Calculated properties

r2SCAN+rVV10 predicts that SrGa₂S₄ [Cccm] has a magnetization M of 0.00 μB per atom. r2SCAN+U gives MnFeNbO₆ [R3] a magnetization M of 0.22 μB per atom. HSEsol gives AgSbBr6 [R-3] a magnetization M of 0.00 μB per atom. r2SCAN+U+rVV10 gives MnMoBr6 [R-3] a magnetization M of 0.88 μB per atom. DFT-r2SCAN gives K₂MgCrF₆ [P4/mmm] a magnetization M of 0.00 μB per atom. DFT-r2SCAN predicts that Sc₆AmO₁₂ [R-3] has a magnetization M of 0.16 μB per atom. r2SCAN+U predicts that Ag₅NiCl₁₂ [P-1] has a magnetization M of 0.00 μB per atom. r2SCAN+U predicts that NaCaVF₅ [C2/m] has a magnetization M of 0.00 μB per atom. DFT-HSE06 predicts that LaTiSbO₆ [P312] has a magnetization M of 0.00 μB per atom. r2SCAN+U predicts that Ba₄CoNbO₈ [Cmmm] has a magnetization M of 0.00 μB per atom. DFT-r2SCAN predicts that tetragonal Sr₂CaWO₆ has a magnetization M of 0.00 μB per atom. r2SCAN+D4 predicts that Zr₃Te₄F₄ [P3m1] has a magnetization M of 0.00 μB per atom. DFT-r2SCAN predicts that Nb₃Mn₆Fe₂B₄ [Immm] (remark: the magnetic order is undecided) has a magnetization M of 0.72 μB per atom. r2SCAN+rVV10 gives RbFeF₃ [R-3m] a magnetization M of 0.40 μB per atom. Experimentally, RbFeF3 (phase not stated) has a saturation moment per atom of 0.103 μB (1.46 K, weak spontaneous moment). DFT-PBE predicts that La₂Sb [I4/mmm] has a magnetization M of 0.00 μB per atom. r2SCAN+rVV10 predicts that ordered SrSe₀.₅S₀.₅ [I4₁/amd] has a magnetization M of 0.00 μB per atom. r2SCAN+rVV10 predicts that RbAgUSe3 [Cmcm] has a magnetization M of 0.00 μB per atom. DFT-PBE predicts that Li₇Al₃SiAs [R3m] has a magnetization M of 0.00 μB per atom. DFT-PBE predicts that Cd₃TeO₆ [P2₁/c] has a magnetization M of 0.00 μB per atom. DFT-r2SCAN predicts that YCoB4 [Cmmm] has a magnetization M of 0.00 μB per atom. DFT-r2SCAN predicts that NaPrTc₂O₆ [R32] (remark: 4f moments left out) has a magnetization M of 0.00 μB per atom. DFT-r2SCAN gives LuHf₂N₂ [R-3m] a magnetization M of 0.00 μB per atom. DFT-r2SCAN predicts that LiMn₃Fe₃P₄ [P-6m2] has a magnetization M of 0.91 μB per atom. DFT-r2SCAN gives K₂Au₃ [Immm] a magnetization M of 0.00 μB per atom.